Calculated properties

Q: What does WC give for InCoFe [P3m1]?
A: The net moment is 1.11 μB/atom.

Task: estimate the DFT-LDA result for Co2MnB4 [Immm] (↑↑↓↓ spin order).
Answer: net moment 0.00 μB/atom

Q: What does r²SCAN give for Cu2Yb [Fd-3m] (lattice fixed to that of YbPt2) (remark: 4f moments left out)?
A: The net moment is 0.00 μB/atom.

Q: What does GGA-PBEsol give for Ni4Co3 [I4/mmm] (at a pressure of 4 GPa)?
A: The net moment is 1.02 μB/atom.

Task: estimate the SOGGA result for Mn8Te3Se5 [Cm] (lattice fixed to that of Zn8Te3Se5).
Answer: net moment 1.94 μB/atom

Task: estimate the GGA-PBEsol result for NiRb3O2 [P4_2/mnm] (+0.75% axial strain in the [110] direction).
Answer: net moment 0.17 μB/atom

Task: estimate the SCAN result for MnAlSbS [R3m] (remark: not the ground state).
Answer: net moment 1.25 μB/atom

Q: What does r²SCAN+rVV10 give for Cu2AgF4 [P-42m] (at a pressure of 1 GPa)?
A: The net moment is 0.14 μB/atom.

Q: What does GGA-PBEsol give for MnIr [P4/mmm] (sheared by +1.2% between the [110] and [001] axes)?
A: The net moment is 0.00 μB/atom.

Q: What does GGA-PBEsol give for NaCl-type BiU?
A: The net moment is 1.39 μB/atom.

Task: estimate the HSE06+D3(BJ) result for Sn2VTiS8 [P2/m] (+2% (001) biaxial strain).
Answer: net moment 0.08 μB/atom

Q: What does HSE give for TiCr2S6 [C2/m] (+0.75% uniaxial strain along [010])?
A: The net moment is 0.50 μB/atom.

Q: What does HSE give for Al4CuGdGe2 [R-3m]?
A: The net moment is 0.89 μB/atom.

Q: What does MS1 give for NiInNa2F8 [P2/m]?
A: The net moment is 0.08 μB/atom.

Q: What does PBE0 give for KNi2IO6 [R3] (remark: not the ground state)?
A: The net moment is 0.40 μB/atom.

Q: What does DFT-LDA give for Re2NiO8 [P-3] (magnetic ordering: 120° spiral)?
A: The net moment is 0.00 μB/atom.